Calculations on the complex formed by substitutional fluorine on the carbon site and substitutional vanadium on the silicon site in 4H-SiC (4H polytype, charge +3, spin 1/2, on the quasi-cubic site of C and the quasi-cubic site of Si, about C1 symmetry, nucleus: Si with 4 C at 1.86 to 1.90 Å, 3.23 Å from the atom with the most spin) with r2SCAN on HSE06 geometries (remark: the isotropic part lacks core polarization) yield an isotropic ²⁹Si hyperfine coupling a of -12.2 MHz and an axial ²⁹Si hyperfine coupling b (A∥ = a + 2b) of -0.80 MHz.
Calculations on an O atom (bonded to 3 In and 1 Zn; 3.64 Å from the defect) at interstitial H (charge -1; as H on metal; nearest metals In at 1.8 Å, In at 2.2 Å, In at 2.8 Å, Ga at 3.6 Å and In at 3.6 Å) in amorphous InGaZnO_x (In/Ga/Zn molar ratio 3/1/1) with HSE06 on r2SCAN geometries (remark: such values missed their lab check; a learned potential made the glass; the structure isn't a minimum in HSE06; usually not the lowest form at this charge; includes a lasting rearrangement of the glass) yield a quadrupole coupling C_Q of ¹⁷O of 4.04 MHz.
Calculations on the band of the O-H stretch of hydrogen-bonded OH bonded to Si (2 modes per cell) at the reacting site before the step Hf-O-H* + SiH(NMe2)3 → Hf-O-SiH(NMe2)2* + HNMe2 (earlier: HfCl4 binds at O-H and loses Cl as HCl, then H2O replaces the grafted group's Cl with OH, releasing HCl (three times)) on alpha-cristobalite SiO$_2$ (101) surface carrying 4.9 × 10¹⁴ single silanols/cm² (1.6 nm² cell) with r2SCAN+rVV10 (remark: such values missed their lab check in r2SCAN+rVV10) yield a harmonic wavenumber (intensity-weighted mean) of 3338 cm-1 and a harmonic wavenumber with D in place of H of 2438 cm-1.
With optB88-vdW//rev-vdW-DF2, we obtain for the reaction AlCpI2* → AlCpI* + I* on Al/Rh-terminated RhAl(110) (remark: the same calculation in rev-vdW-DF2 missed its lab check; an adsorbate's ring lies on the surface, and has nearly left its metal) an activation barrier from the adsorbed reactant of 0.11 eV.
Calculations on the reaction ZnEt2 → ZnEt* + Et* (dissociative adsorption) on bare Ti(0001) (1.19 nm² cell) with rev-vdW-DF2//r2SCAN+rVV10 (remark: r2SCAN+rVV10 missed its lab check on barriers; its electronic state is in doubt; r2SCAN+rVV10's magnetism here may be an artefact) yield a transition-state energy (relative to the separated reactants) of -1.65 eV and a reverse barrier of 1.36 eV.
Calculations on decomposition of adsorbed CH$_3$NC(CH$_3$)NCH to adsorbed CH$_3$CNCH and adsorbed CH$_3$N on Co/Si-terminated CoSi$_2$(110) with harmonic transition-state theory on optB88-vdW//rev-vdW-DF2 (remark: the same calculation in rev-vdW-DF2 missed its lab check on barriers) yield a log10 of the forward rate constant in s⁻¹ (200 °C) of 3.5, a log10 of the forward rate constant in s⁻¹ (300 °C) of 5.1, a log10 of the forward rate constant in s⁻¹ (400 °C) of 6.3 and a log10 of the backward rate constant in s⁻¹ (300 °C, per site at unit coverages) of 2.0.
With DD-PBE0 on HSE06 geometries, we obtain for the complex formed by a substitutional germanium atom and a substitutional nitrogen atom in cubic diamond (C) (charge 0, spin 1/2, about Cs symmetry, nucleus: C with 4 C at 1.49 to 1.55 Å, 1.49 Å from the atom with the most spin, mean of 2 alike) an isotropic ¹³C hyperfine coupling a of -24.4 MHz, an axial ¹³C hyperfine coupling b (A∥ = a + 2b) of 1.07 MHz and a net spin on the atom (in its Voronoi cell) of 0.000 electrons.
Calculations on one impact of a neutral 25 eV Kr atom on Si(100)-(2×1), with one H on each dimer atom (incident along the normal, aimed at a point 0.1 Å from the highest Si atom, on a line that passes 0.58 Å from H 1.4 Å above the top and 0.10 Å from Si at the top, slab at 0 K, depths below the host's highest atom, negative above it) with r2SCAN molecular dynamics (remark: one trajectory, not a mean) yield a gain in potential energy (at 48.9 fs) of 8.81 eV, a gain in potential energy (at 66.6 fs) of 8.53 eV, a gain in potential energy (at 148 fs) of 20.14 eV, a gain in potential energy (at 268.8 fs) of 15.49 eV, a gain in potential energy (at 322.9 fs) of 14.62 eV and a gain in potential energy (at 395.4 fs) of 13.99 eV.
Calculations on a Co atom (bonded to 4 C and Co) of intact adsorbed dicobalt hexacarbonyl tert-butylacetylene on bare (010) surface of NiSi (space group Pnma, b < a and b < c) (coverage 0.44 per nm²) with r2SCAN ΔSCF on r2SCAN+rVV10 geometries (remark: its lab check passed, but had no case like this; the thin slab distorts; the surface is metastable, as it has a lower form; partly dissociated, with a bond stretched by over 18%; its calibration, in a metal, may not carry over; a bond of the surface opens; less sure for a transition metal in a compound) yield a core-level Co 2p3/2 binding energy (from the Fermi level, calibrated to one measured line) of 779.78 eV.
With rev-vdW-DF2, we obtain for CH$_4$* on CH$_3$-precovered Mo(321), 7.2 CH$_3$ nm⁻² (1.11 nm² cell) (remark: this method missed its lab check on clean surfaces; the search may have missed a lower arrangement of the layer) an adsorption energy (negative if bound) of -0.20 eV and a change in adsorption energy from the clean surface (positive if weaker) of 0.03 eV.
Calculations on substitutional lead on the gallium site in beta-Ga$_2$O$_3$ (space group C2/m, No. 12) (octahedral Ga site, charge +1, no free-carrier scattering, 1e20 defects/cm³) with r2SCAN + T-matrix and Boltzmann transport (remark: this method missed its lab check on dopants that give free carriers; the longest shear waves are probably too slow) yield a mean phonon-defect scattering rate from the mass change alone (1 THz) of 0.38 ns⁻¹.
With harmonic transition-state theory on optB88-vdW//rev-vdW-DF2, we obtain for the reaction N2H4* → 2 NH2* on Ru(0001) precovered with 2.9 CH2CHCH2 per nm² (1.02 nm² cell) (remark: the same calculation in rev-vdW-DF2 missed its lab check on clean surfaces' barriers) a log10 of the forward rate constant in s⁻¹ (200 °C) of 9.6, a log10 of the forward rate constant in s⁻¹ (300 °C) of 10.2, a log10 of the forward rate constant in s⁻¹ (400 °C) of 10.6 and a log10 of the backward rate constant in s⁻¹ (300 °C, per site at unit coverages) of -7.6.